DFT results

NbMnAs (P-62m), (10-10) surface, 22.3 Å film by HSE12s (remark: not the ground state; doubtful) => work function 3.90 eV
Ba2Sc2O5 (Ima2, #46), neutral interstitial copper, 36-atom cell by DFT (PBEsol) => net spin moment of the cell 1 μB, largest spin moment on one atom 0.089 μB